DFT results

* O on C's site with added H near the interface of nitrided SiO2 on the polar faces of 4H-SiC, interface 1 of nitrided SiO₂ on Si-face 4H-SiC (0001), 6.8 Å into the 4H-SiC: HISS (remark: one site in one model; shallow levels aren't counted; the passivant doesn't stay bonded at the defect) stable charge with the Fermi level at the VBM of 4H-SiC 3 e, stable charge with the Fermi level at the CBM of 4H-SiC -1 e